When FeAuZn [P4/nmm] is calculated with hybrid DFT (HSE06), the density of states within about 0.4 eV of the Fermi level is 0.321 states/eV per atom, the spin polarisation near the Fermi level is -28.67 % and the largest spin moment on one atom is 3.134 μB.
We ran HSE12s on Zr3TiRh4 [P4/mmm] (remark: doubtful: it relaxed to a cell whose proportions differ from the given one's by over 8%) and found that its density of states within about 0.4 eV of the Fermi level is 0.688 states/eV per atom.
We ran WC on a P dopant on a S site (next to 3 Al and 1 Zn) in ZnAl$_{5}$S$_{8}$ [F$\bar{4}$3m] (1/32 substitution) and found that its density of states within about 0.4 eV of the Fermi level is 0.143 states/eV per atom.
We ran hybrid DFT (HSE06) on a neutral Sn vacancy in Sr3PdSn3Bi2 [P31m] (27-atom cell) and found that its density of states within about 0.4 eV of the Fermi level is 0.358 states/eV per atom.
We ran DFT (r2SCAN) on a vanadium dopant on a Ti site in Ti$_{2}$CAs [R$\bar{3}$m] (1/14 substitution) and found that its density of states within about 0.4 eV of the Fermi level is 0.554 states/eV per atom.
When Zr substituting for Ta in TaNbInC [P-6m2] (1 in 8) is calculated with r²SCAN+D3(BJ)+SOC, the density of states within about 0.4 eV of the Fermi level is 0.393 states/eV per atom.
When an Au dopant on a Cu site in CoCu$_{2}$Al$_{4}$ [C2/m] (1/10 substitution) is calculated with BEEF-vdW, the density of states within about 0.4 eV of the Fermi level is 0.538 states/eV per atom.
When a Li dopant on a Zr site in cubic ZrN (6.25% Li doping) is calculated with AM05, the density of states within about 0.4 eV of the Fermi level is 0.315 states/eV per atom.
We ran hybrid DFT (HSE06) on a Bi dopant on a Co site in HfCoSi [Pnma] (1/8 substitution) and found that its density of states within about 0.4 eV of the Fermi level is 0.319 states/eV per atom.
When Sn$_{2}$GeSe$_{4}$ [C2/m] is calculated with HISS+SOC, the density of states within about 0.4 eV of the Fermi level is 0.293 states/eV per atom.
We ran BEEF-vdW on Ag substituting for Co in Co2FeAl [Fm-3m] (6.25% Ag) and found that its density of states within about 0.4 eV of the Fermi level is 0.488 states/eV per atom, its spin polarisation near the Fermi level is -20.37 %, its net spin moment of the cell is 40.25 μB and its largest spin moment on one atom is 2.794 μB.
When a neutral vacancy on the O sublattice (5-fold site) in LaBiRu$_{2}$O$_{6}$ [R3] (30 atoms/cell) is calculated with DFT (LDA) (remark: doubtful: the average over energy may be far from the value at the Fermi level itself, and can even change the other way), the density of states within about 0.4 eV of the Fermi level is 0.675 states/eV per atom.
When FeOsAl$_{4}$ [Pmc2$_{1}$] is calculated with PBEsol+SOC, the density of states within about 0.4 eV of the Fermi level is 0.468 states/eV per atom, the largest spin moment on one atom is 0.370 μB and the largest orbital moment on one atom, in size is 0.010 μB.
When Al₂CMn₂Y [P4/mmm, tetragonal] is calculated with SCAN+rVV10, the density of states within about 0.4 eV of the Fermi level is 0.412 states/eV per atom, the spin polarisation near the Fermi level is -17.14 % and the largest spin moment on one atom is 1.579 μB.
We ran DFT (r2SCAN) on Zn substituting for Ni (5-fold site) in UNi2As2 [Cmme] (1 in 12) and found that its density of states within about 0.4 eV of the Fermi level is 0.773 states/eV per atom, its spin polarisation near the Fermi level is 48.37 %, its net spin moment of the cell is 15.91 μB and its largest spin moment on one atom is 2.518 μB.
We ran DFT-PBEsol on a neutral vacancy on the La sublattice (12-fold site) in La$_{2}$Pt$_{3}$Zn$_{2}$ [P2$_{1}$/m] (28 atoms/cell) and found that its density of states within about 0.4 eV of the Fermi level is 0.445 states/eV per atom.
We ran HSEsol on Ti [P6/mmm] (remark: doubtful: the average over energy may be far from the value at the Fermi level itself, and can even change the other way) and found that its density of states within about 0.4 eV of the Fermi level is 0.645 states/eV per atom.
When Cu$_{2}$SiSe$_{3}$ [Imm2] is calculated with r²SCAN+SOC, the density of states within about 0.4 eV of the Fermi level is 0.113 states/eV per atom.
When Ni$_{3}$GaTe$_{2}$ [P6$_{3}$/mmc] is calculated with v2-sregTM, the density of states within about 0.4 eV of the Fermi level is 0.598 states/eV per atom.
We ran DFT (r2SCAN) on Tl substituting for Al in AuAl [P-31m] (1 in 18) and found that its density of states within about 0.4 eV of the Fermi level is 0.201 states/eV per atom.
When a neutral vacancy on the Sr sublattice (16-fold site) in Sr$_{5}$Al$_{5}$Sn [P$\bar{6}$m2] (44 atoms/cell) is calculated with HSE12s, the density of states within about 0.4 eV of the Fermi level is 0.401 states/eV per atom.
When ZrPd$_{3}$ [I4/mmm] is calculated with DFT-PBEsol, the density of states within about 0.4 eV of the Fermi level is 0.477 states/eV per atom.
When a neutral vacancy on the As sublattice (site 2 of 3) in Sr$_{2}$Cu$_{3}$NiAs$_{4}$ [P$\bar{4}$m2] (30 atoms/cell) is calculated with hybrid DFT (HSE06), the density of states within about 0.4 eV of the Fermi level is 0.355 states/eV per atom.
We ran HISS on a vanadium dopant on a W site (next to 4 Ti and 10 W) in Ti$_{2}$W$_{7}$ [P$\bar{3}$m1] (1/28 substitution) and found that its density of states within about 0.4 eV of the Fermi level is 0.587 states/eV per atom.
When AgCuAl3 [P-3m1] is calculated with BEEF-vdW, the density of states within about 0.4 eV of the Fermi level is 0.295 states/eV per atom.
When Ba$_{5}$Ca [P$\bar{6}$2m] is calculated with hybrid DFT (HSE06), the density of states within about 0.4 eV of the Fermi level is 1.449 states/eV per atom.
When a Pb dopant on a Si site in tetragonal Pt$_{2}$Si (1/8 substitution) is calculated with mBEEF, the density of states within about 0.4 eV of the Fermi level is 0.264 states/eV per atom.
When a neutral Bi-on-Ag antisite defect in AgCuIn$_{2}$Bi$_{2}$ [F222] (36 atoms/cell) is calculated with BEEF-vdW, the density of states within about 0.4 eV of the Fermi level is 0.385 states/eV per atom.
We ran hybrid DFT (HSE06) on C substituting for B (3-fold site) in YNiB4 [I4/mmm] (1 in 16) and found that its density of states within about 0.4 eV of the Fermi level is 0.228 states/eV per atom.
We ran DFT (r2SCAN) on W7Mo [R-3m] and found that its density of states within about 0.4 eV of the Fermi level is 0.440 states/eV per atom.
When AlInCu [Ima2] is calculated with hybrid DFT (HSE06), the density of states within about 0.4 eV of the Fermi level is 0.286 states/eV per atom.
We ran HSEsol on Zr$_{4}$PtSi [P4/mcc] and found that its density of states within about 0.4 eV of the Fermi level is 0.723 states/eV per atom.